DFT results

compound	space group	system	functional	remark	result
gas-phase reaction SnEt2 → SnHEt + C2H4	-	-	ωB97M(2)//PBE0-D3(BJ)	not checked against measurements	molar enthalpy of reaction, Δ_rH_m, at 298 K 110.8 kJ/mol
Ir20Al80 in the amorphous state	-	melt-quenched, frozen ions	PBEsol + Kubo-Greenwood	the same calculation in r2SCAN missed its lab check on glasses; a learned potential made the glass	residual electrical resistivity 164 μΩ·cm
hexagonal SiC	P63mc	H interstitial at a 3SSF(5,3) on (0001), 4H, Zhdanov sequence towards the Si face, q = +1	r²SCAN (VASP)	not checked against measurements; a relaxation didn't converge; uncertain by about 0.01 eV from the potential step across the fault	ΔE_seg (most stable site in or adjacent to the polar fault vs. the side where the guest is lower in energy, < 0 if bound) 0.074 eV
O2 adsorbed on Ir(111) precovered with 1.9 acac per nm²	-	1.61 nm² cell, acac: acetylacetonate	optB88-vdW//rev-vdW-DF2	the same calculation in rev-vdW-DF2 missed its lab check on clean surfaces; an adsorbed state may be short-lived	adsorbate binding energy (negative = attractive) -1.92 eV
otherwise H-terminated Si(001)-(2×1)	-	reaction SiH3Cl(g) → SiH3* + Cl* (dissociative adsorption) at neighbouring atoms of two dimers in one row (bare Si and bare Si), slab model with a 2.36 nm² lateral cell	transition-state theory on rev-vdW-DF2//r²SCAN+rVV10	r2SCAN+rVV10 missed its lab check on barriers	log10 of the reaction rate per free site in s⁻¹ from the gas at 1 Torr and 400 °C 3.5; log10 of the reaction rate per free site in s⁻¹ from the gas at 1 Torr and 600 °C 3.2; log10 of the reaction rate per free site in s⁻¹ from the gas at 1 Torr and 800 °C 3.1; log10 of the reaction rate per free site in s⁻¹ from the gas at 1 Torr and 1000 °C 3.0; log10 k (s⁻¹) for barrier crossing from the adsorbed state, 400 °C 11.4; log10 k (s⁻¹) for barrier crossing from the adsorbed state, 600 °C 11.4
gaseous In(NH2)3	-	name: triamidoindium	ωB97M-V//ωB97X-D3(BJ)	-	N 2p character of the orbital vacated on vertical ionization 97 %; RMS radius of the orbital vacated by vertical ionization 2.0 Å
CHNH* decomposition to HCN* + H* on the Si termination of C49-TiSi2(021) in the a < c < b cell setting	-	-	harmonic transition-state theory on r²SCAN+rVV10//rev-vdW-DF2	the same calculation in rev-vdW-DF2 missed its lab check on barriers	log10 of the rate constant of the forward reaction in s⁻¹ at 200 °C 4.8; log10 of the rate constant of the forward reaction in s⁻¹ at 300 °C 6.2; log10 of the rate constant of the forward reaction in s⁻¹ at 400 °C 7.2; log10(k_rev/s⁻¹) at 300 °C, per site at unit coverages 3.8
thermal ALD of TaN on N-terminated ε-TaN(10-11) from TaCl5, then (CH3)2NNH2	-	doses: 10 Pa for 2 s then 100 Pa for 10 s, with 5 s purges	a mean-field microkinetic model on optB88-vdW//rev-vdW-DF2 (worse than guessing on published processes)	this model missed its lab check; the model lacks some of a nitride's states, so a lack of growth may be false; saturation is unsure, as dense layers rebuild the surface; no growth of TaN, with solid C favoured; that may be false, as this functional puts deposition too far uphill	net N deposition per ALD cycle at 100 °C 0.00 atoms/nm²; net Ta deposition per ALD cycle at 100 °C 0.00 atoms/nm²; net N deposition per ALD cycle at 300 °C 0.00 atoms/nm²; net Ta deposition per ALD cycle at 300 °C 0.00 atoms/nm²; net N deposition per ALD cycle at 400 °C 0.00 atoms/nm²; net Ta deposition per ALD cycle at 400 °C 0.00 atoms/nm²
gas-phase ligand exchange TiCpCl3 + Si2H6 → TiHCpCl2 + SiH3SiH2Cl	-	-	r²SCAN-D4//ωB97X-D3(BJ)	not checked against measurements	H(products) − H(reactants) at 298 K 78.1 kJ/mol
SiCl2CH2CHCH2(ads) → SiClCH2CHCH2(ads) + Cl(ads) on Si-terminated NiSi2(111)	-	-	harmonic transition-state theory on r²SCAN+rVV10//rev-vdW-DF2	the same calculation in rev-vdW-DF2 missed its lab check on barriers	log10 of the rate constant of the forward reaction in s⁻¹ at 200 °C 5.2; log10 of the rate constant of the forward reaction in s⁻¹ at 300 °C 6.5; log10 of the rate constant of the forward reaction in s⁻¹ at 400 °C 7.4; log10(k_rev/s⁻¹) at 300 °C, per site at unit coverages 4.6
clean (110) facet of rutile-structured TiO2	-	reaction Ti(acac)* + Hacac(g) → Ti(acac)2* + H* (on O) at a top Ti atom (originally bonded to 5 O), periodic surface cell, 1.15 nm² in area	r²SCAN+rVV10	not checked against measurements; a state may be metastable; crowded by its periodic images; sensitive to the slab's thickness	energy change on ligand uptake -0.34 eV
amorphous InGaZnO4 of low density (4.75 g/cm³)	-	In atom (neighbours O at 2.02, 2.05, 2.09, 2.19 and 2.28 Å; nearest metal Ga at 2.93 Å; 3.17 Å from the defect) at interstitial H (charge +1; as a hydroxyl; nearest metals Zn at 2.4 Å, In at 2.5 Å, Zn at 2.8 Å, Zn at 2.9 Å and Ga at 3.2 Å)	r²SCAN ΔSCF	not checked against measurements; a learned potential made the glass; includes a lasting rearrangement of the glass; without the cell's charged background, about 0.2 eV higher per unit of positive charge	In 3d core-level shift (CLS) from the mean In binding energy in the pristine film 0.04 eV
gas-phase reaction AsEt → As + Et	-	-	r²SCAN-D4//PBE0-D3(BJ)	-	bond dissociation enthalpy at 298 K 213.0 kJ/mol
180° DW on (100) in o-HfO2 (Pca21)	-	with the tetragonal pattern reversed and the polar layers in register	r²SCAN+rVV10	-	avg. Hf bond length, mid-domain 2.143 Å; lav(Hf), domain wall 2.151 Å; average bond distance around Hf in the transition state of domain-wall migration 2.173 Å
gas-phase reaction e + TaCl2(OH) → OH⁺ + TaCl2 + 2e	-	-	CCSD(T)//ωB97X-D3(BJ)	not checked against measurements; a ground state's spin is unsure	thermochemical threshold Eth(0 K) 18.36 eV
gaseous LaI2(OH)	-	name: hydroxodiiodolanthanum	r²SCAN-D4//ωB97X-D3(BJ)	not checked against measurements; probably a little low, as the bonds to iodine come out too short	vertical first electron affinity 1.20 eV; vertical electron detachment energy of the anion 1.34 eV
otherwise bare Si(001)-2×1 surface with a full top layer of Ge atoms	-	reaction SiH2Cl2(g) → SiHCl2* + H* (dissociative adsorption) at the two atoms of one dimer (bare Ge and bare Ge), slab model with a 2.36 nm² lateral cell	HSE06-D3(BJ)//r²SCAN+rVV10	not checked against measurements	E_ads before reaction (negative = bound) -0.62 eV; overall reaction energy, from the separated reactants to the product -1.97 eV
gas-phase reaction Al(C2H5)2(acac) → Al(CH3C(O)CHC(CH2)O)(C2H5) + C2H6	-	acac: acetylacetonate	transition-state theory on ωB97M-V//PBE0-D3(BJ) with Lindemann falloff	this method missed its lab check on main-group rates	log10 of the first-order rate constant in s⁻¹ at 300 °C under 100 Pa of N2 -8.2
the gas-phase dissociative ionization e⁻ + SbCl2(NHMe) → SbCl2⁺ + NHMe + 2 e⁻	-	-	B2GP-PLYP-D3(BJ)//ωB97X-D3(BJ)	not checked against measurements	thermochemical threshold Eth(0 K) 10.93 eV
2H-WS2	P63/mmc	Pd on W's site	DD-RSH-CAM	-	q_max (stable charge states) 0.00 e
solute H at the Σ11 (332) [1-10] symmetric tilt boundary of a bcc Mo bicrystal	-	interstitial solute, areal density 4.3 nm⁻²	PBEsol + Landauer transport	the same calculation in r2SCAN missed its lab check on pure metals' clean boundaries; may not be converged	additional specific resistance due to the solute -0.009 fΩ m²; resistance-area product 0.877 fΩ m²; mean electron reflectance 52.2 %; Landauer conductance per unit area 0.5951 ×10¹⁵ S/m²
amorphous In-Ga-Zn oxide (In:Ga:Zn = 1:3:6)	-	Ga atom (with a share of the trapped electrons; neighbours O at 1.85, 1.94 and 1.97 Å; nearest metal Ga at 2.58 Å; 1.32 Å from the defect) at an O vacancy (charge 0; the missing O was bonded to 2 Ga and 1 Zn; nearest metals Ga at 1.3 Å, Ga at 1.3 Å, Zn at 3.0 Å, Zn at 3.0 Å and Zn at 3.5 Å)	r2SCAN	not checked against measurements; a learned potential made the glass; includes a lasting rearrangement of the glass; with the core hole its sign may differ	initial-state gallium 1s core-electron binding energy minus its mean value in the film without defects 0.04 eV; initial-state Ga 1s core-level shift (CLS) from the same atom's binding energy in the pristine structure 0.13 eV
amorphous WO3, OH coverage 4.1 nm⁻² (native WOx model)	-	aniline adsorbed, at a gas pressure of 10 Pa, in a 1.46 nm² simulation cell	transition-state theory on HSE06-D3(BJ)//r²SCAN+rVV10	not checked against measurements; one patch of a glass that a learned potential made	log10 θeq of the intact molecule at 250 °C, neglecting reactions -3.6
hydroxylated α-Al2O3 (0001) facet with bridge-bonded OH at a surface concentration of 15.3/nm²	-	surface O atom (bonded to 2 Al, and to Al of the adsorbate; level with the adsorbate-free surface's top heavy atom) beside the adsorbed product of the step O-AlCl2* + H2O → O-AlCl(OH)* + HCl (earlier: AlCl3 monomer binds at O-H and loses Cl as HCl), 0.73 nm⁻² coverage	r²SCAN ΔSCF on r²SCAN+rVV10 geometries	its lab check passed, but had no case like this; the product may have lower forms	O 1s XPS peak position on a binding-energy scale zeroed at the adsorbate-free surface's vacuum level and calibrated with one measured line 534.05 eV; ΔEB(O 1s) relative to the substrate line -0.19 eV; O 1s initial-state shift vs. the substrate line -0.65 eV; screening component of the substrate-referenced oxygen 1s binding-energy shift 0.46 eV